First-principles data

VTaNbC3 (P3m1), Hf substituting for V (site 1 of 2), 25% Hf; DFT-r2SCAN; electronic density of states near the Fermi level (within about 0.4 eV) 0.368 states/eV per atom
cubic Al3Ti, point defect Pb_{Ti}, 25% Pb; DFT (LDA); electronic density of states near the Fermi level (within about 0.4 eV) 0.493 states/eV per atom
Co3Pd2 (P-6m2); HSE03; electronic density of states near the Fermi level (within about 0.4 eV) 0.518 states/eV per atom; spin polarization near EF -54.13 %; largest local magnetic moment (spin contribution) 2.296 Bohr magnetons
BaCaIr2N2 (P-4m2), neutral Ca-on-Ir antisite, 24-atom cell; DFT-HSE06; electronic density of states near the Fermi level (within about 0.4 eV) 0.291 states/eV per atom